First-principles data

Formula	Method	Remark	Migration energy of the substitutional rhenium–rhodium vacancy complex along [001] [eV]	Migration energy of the substitutional rhenium–rhodium vacancy complex along [1-30] [eV]	Barrier to rhenium migration by an interstitial or interstitialcy mechanism along [001] [eV]	Barrier to rhenium migration by an interstitial or interstitialcy mechanism along [1-30] [eV]
Re grain-boundary diffusion in fcc Rh along the Σ5 (310)[001] symmetric tilt boundary	r²SCAN	this method missed its lab check	1.19	1.30	0.41	0.83